Within PBEsol, the Hf₂CuGa (110) surface (Fm3̄m, no. 225) (9.2 Å film) is found to have a calculated band gap of 0.0 eV. Within SOGGA, the (110) surface of Mn2FeGa (Fm-3m) (8.2 Å film) is found to have a magnetic moment of 1.9 μB per atom. the MnCo₂Al₃ (110) surface (P4/mmm, no. 123) (4.0 Å film) was studied in HSE12s, where its magnetic moment equals 1.2 μB per atom. Ca2Pd2Zn (C2/m) was studied in r2SCAN+SOC, where its density of states within about 0.4 eV of the Fermi level equals 0.388 states/eV per atom.